At the r²SCAN level, CaRhZnSi2 (I-4m2) shows a CIE 1976 lightness of 68, a CIELAB a* (+ red, − green) of 6, a b* coordinate in CIELAB colour space of -2 and a C* value in CIELAB color space of 6.
According to r²SCAN, Sn₂Ag₂Sr₂Ba (R3̄m, no. 166) has a bare plasma frequency ωpl of 0.88 eV, a r.m.s. Fermi speed of 3.00 ×10⁵ m/s, a λ × ρ0 of 202 ×10⁻¹⁶ Ω m², a plasma frequency along the direction where it is lowest of 0.82 eV, a maximum plasma frequency of 0.92 eV and a ρλ along the most favorable axis of 192 ×10⁻¹⁶ Ω m².
According to r²SCAN, K2CdNp3O12 (C2/m) has an electron m* (∥ b) of 24 m₀.
According to r2SCAN+U, CuBiAgF₆ (C2/c, no. 15) has an average Bader volume of Ag of 20.8 Å3, an average Bader volume of Bi of 18.7 Å3, an average Bader volume of Cu of 9.4 Å3 and an average Bader volume of F of 14.8 Å3.